{"compound": "ZrNbB4", "space_group": "P6/mmm, no. 191", "method": "r2SCAN", "elastic stiffness c33 [GPa]": 455.7, "elastic stiffness c44 [GPa]": 251.2, "Poisson's ratio from the Hill-averaged bulk and shear moduli": 0.166, "longitudinal wave velocity of the polycrystalline aggregate [km/s]": 9.434, "shear sound speed (polycrystalline) [km/s]": 5.971, "elastic Debye temperature θ_D [K]": 916.2}
{"compound": "CdSnO2", "space_group": "I4mm, no. 107", "method": "PBE+D3(BJ)", "elastic stiffness c33 [GPa]": 159.3, "elastic stiffness c44 [GPa]": 17.65, "Poisson's ratio from the Hill-averaged bulk and shear moduli": 0.397}